Calculated properties

DFT (r2SCAN) run on Sn4In3AgSr2 (No. 115) finished: ⟨V_Bader⟩(Sr) = 23.2 Å^3, ⟨V_Bader⟩(Ag) = 26.8 Å^3, ⟨V_Bader⟩(In) = 28.6 Å^3, ⟨V_Bader⟩(Sn) = 33.9 Å^3
DFT (r2SCAN) run on AlCuBi2S5 (No. 36) finished: ⟨V_Bader⟩(Bi) = 23.6 Å^3, ⟨V_Bader⟩(Cu) = 15.1 Å^3, ⟨V_Bader⟩(Al) = 5.1 Å^3, ⟨V_Bader⟩(S) = 26.2 Å^3